DFT results

- L12 titanium trialuminide (1 1 1) surface (#221), 11.4 Å slab: r2SCAN work function 4.48 eV
- rhombohedral RbYIn$_{2}$I$_{6}$ (#146): PET-MAD-S 1.6 (machine-learned potential) elastic constant C44 4.76 GPa, Poisson's ratio (Hill average) 0.409, longitudinal speed of sound in a polycrystal 1.743 km/s, transverse speed of sound in a polycrystal 0.684 km/s, elastic Debye temperature 63.52 K
- orthorhombic Fe$_{3}$PtPd$_{2}$ (1 1 0) surface (#47), 4.3 Å slab: PBEsol+DMFT largest lasting moment of a d shell in the paramagnet 2.842 μB, largest instantaneous moment of a d shell 2.970 μB
- LaInZnTe₃ (No. 11): r2SCAN lowest optical phonon at the zone centre (negative if imaginary) 28.79 cm⁻¹
- RbK3Ag2Sb2 (Pm), neutral K vacancy (site 3 of 3), 32-atom cell, from the pure elements: HSE06 (remark: doubtful: it includes the strain energy of another functional's geometry) defect formation energy 1.81 eV
- triclinic Cu$_{2}$HgIn$_{2}$S$_{5}$ (#1), indium-site aluminum (site 1 of 2), substituted fraction x = 1/8: PBEsol substitution energy -1.13 eV
- rhombohedral Ca$_{2}$Rh$_{3}$Zn (#166), neutral rhodium monovacancy, supercell size: 24 atoms: HSE12s density of states within about 0.4 eV of the Fermi level 0.385 states/eV per atom
- monoclinic ordered Hf$_{0.5}$Zr$_{0.5}$TaSe$_{4}$ (#8), selenium-site iodine (site 6 of 8), substituted fraction x = 1/16: rVV10 density of states within about 0.4 eV of the Fermi level 0.428 states/eV per atom